Simulation summary

## Zn4SnSiO8 (space group I-4), -0.5% biaxial strain in the (110) plane
PBEsol results
lowest Γ-point phonon frequency excluding acoustic modes (imaginary reported as negative): 76.97 cm⁻¹